Computed values

Calculations on a surface W atom (bonded to O and 10 W, and to C of the adsorbate; 1.1 Å below the adsorbate-free surface's top heavy atom; one of 2 alike) beside reacted Mo(CO)6 (split into C5MoO5 (on O) and CO (on W)) on W(110) with one threefold-site O atom per two top-layer W atoms (2×1 periodicity) (coverage 0.88 per nm²) with PBEsol ΔSCF on r²SCAN+rVV10 geometries (remark: its lab check passed, but had no case like this; other products may be lower) yield a core-level W 4f7/2 binding energy (from the Fermi level, calibrated to one measured line) of 31.47 eV and a core-level W 4f7/2 binding-energy shift (relative to the substrate's own line) of 0.08 eV.